DD-PBE0 on HSE06 geometries run on wurtzite GaN in P63mc, rhodium in an interstitial position, charge +1, spin 1, about C3v symmetry, nucleus: Ga with 4 N at 1.92 to 1.94 Å, 4.12 Å from the atom with the most spin, mean of 3 alike finished: ⁶⁹Ga quadrupole coupling constant = 5.30 MHz, Voronoi spin population of the atom = 0.021 electrons
r2SCAN on HSE06 geometries run on monoclinic Ga2O3, gallium-site indium paired with oxygen-site sulfur, charge +1, spin 1/2, on the O site with 3 Ga at a mean 1.91 Å and the Ga site with 6 O at a mean 2.00 Å, about C1 symmetry, nucleus: Ga with 6 O at 1.92 to 2.06 Å, 3.17 Å from the atom with the most spin (remark: this charge is never the stable one) finished: ⁶⁹Ga quadrupole coupling constant = 9.76 MHz, Voronoi spin population of the atom = -0.004 electrons